{"compound": "Mg3RhAg2", "space_group": "#123", "method": "PBEsol+DMFT", "highest long-lived on-site d-electron moment in the paramagnetic (PM) phase [μ_B]": 0.030, "largest instantaneous d-electron local moment [μ_B]": 0.943, "effective mass enhancement": 1.028}
{"compound": "Ga2MnWO8", "space_group": "#65", "system": "neutral O vacancy (VO) (next to 2 Ga and 1 W), 24-atom cell", "method": "PBEsol+DMFT", "highest long-lived on-site d-electron moment in the paramagnetic (PM) phase [μ_B]": 3.865, "largest instantaneous d-electron local moment [μ_B]": 3.951}
{"compound": "LiVO2", "space_group": "#141", "method": "PBEsol+DMFT", "highest long-lived on-site d-electron moment in the paramagnetic (PM) phase [μ_B]": 1.630, "largest instantaneous d-electron local moment [μ_B]": 2.067}
{"compound": "HfZr4TiN6", "space_group": "#6", "method": "PBEsol+DMFT", "highest long-lived on-site d-electron moment in the paramagnetic (PM) phase [μ_B]": 0.124, "largest instantaneous d-electron local moment [μ_B]": 1.415}
{"compound": "Ni4ZnAl", "space_group": "C2/m", "system": "(100) surface, 3.8 Å film", "method": "PBEsol+DMFT", "highest long-lived on-site d-electron moment in the paramagnetic (PM) phase [μ_B]": 0.212, "largest instantaneous d-electron local moment [μ_B]": 0.949, "effective mass enhancement": 1.922}
{"compound": "CaMnGe2O7", "space_group": "#5", "system": "neutral O vacancy (VO) (site 2 of 4), 33-atom cell", "method": "PBEsol+DMFT", "highest long-lived on-site d-electron moment in the paramagnetic (PM) phase [μ_B]": 3.830, "largest instantaneous d-electron local moment [μ_B]": 3.926}
{"compound": "VFe4Al3", "space_group": "P4/mmm", "system": "neutral V vacancy, 32-atom cell", "method": "PBEsol+DMFT", "highest long-lived on-site d-electron moment in the paramagnetic (PM) phase [μ_B]": 0.623, "largest instantaneous d-electron local moment [μ_B]": 1.841}
{"compound": "VNiGa", "space_group": "I4mm", "method": "PBEsol+DMFT", "highest long-lived on-site d-electron moment in the paramagnetic (PM) phase [μ_B]": 0.282, "largest instantaneous d-electron local moment [μ_B]": 1.922, "effective mass enhancement": 1.388}
{"compound": "Sr2MnRh4Sb3", "space_group": "#115", "system": "Bi-for-Sb substitution (BiSb) (4-fold site), 16.7% Bi", "method": "PBEsol+DMFT", "remark": "not the ground state", "highest long-lived on-site d-electron moment in the paramagnetic (PM) phase [μ_B]": 3.906, "largest instantaneous d-electron local moment [μ_B]": 3.996}
{"compound": "PtNi3", "space_group": "R-3m", "method": "PBEsol+DMFT", "highest long-lived on-site d-electron moment in the paramagnetic (PM) phase [μ_B]": 0.445, "largest instantaneous d-electron local moment [μ_B]": 1.066, "effective mass enhancement": 2.520}
{"compound": "HfNi8", "space_group": "#139", "method": "PBEsol+DMFT", "highest long-lived on-site d-electron moment in the paramagnetic (PM) phase [μ_B]": 0.194, "largest instantaneous d-electron local moment [μ_B]": 1.027, "effective mass enhancement": 1.829}
{"compound": "Cr2TeO6", "system": "(001) slab, about 9 Å thick", "method": "PBEsol+DMFT", "highest long-lived on-site d-electron moment in the paramagnetic (PM) phase [μ_B]": 2.933, "largest instantaneous d-electron local moment [μ_B]": 3.079}